Simulation summary

Compound  Functional  Remark  log10 of the forward rate constant in s⁻¹ at 200 °C  log10 of the forward rate constant in s⁻¹ at 300 °C  log10 of the forward rate constant in s⁻¹ at 400 °C  log10 of the reverse reaction rate per site in s⁻¹ at unit coverages and 300 °C
IrSi(011) surface reaction cyclo[C(CH2CH3)(SiCl2)CHCHCHCH]* → cyclo[C(CH2CH3)(SiCl)CHCHCHCH]* + Cl* (silicon termination, unit cell with b < a < c)  harmonic transition-state theory on r2SCAN+rVV10//rev-vdW-DF2  the same calculation in rev-vdW-DF2 missed its lab check on barriers  8.6  9.4  9.9  8.4